Simulation summary

Compound	Case	Functional	Remark	C_Q (e²qQ/h) of ¹⁷O [MHz]
amorphous In-Ga-Zn oxide (In:Ga:Zn = 4:1:1)	O atom (bonded to 2 In and 1 Ga; 2.72 Å from the defect) at interstitial H (charge -1; as a hydroxyl; nearest metals In at 2.4 Å, In at 2.4 Å, In at 2.5 Å, In at 2.9 Å and Ga at 3.0 Å)	LAK on r²SCAN geometries	such values missed their lab check; a learned potential made the glass; metals trap two of the electrons, and in HSE06 such forms are almost never as stable as charge +1; includes a lasting rearrangement of the glass	4.96